{"compound": "YAgSeS", "space_group": "P3m1", "system": "+1% biaxial strain in the (0001) plane", "method": "r²SCAN", "E_strained − E_unstrained [meV/atom]": 1.561, "mean in-plane stress σ∥ (positive = tensile) [GPa]": 1.004}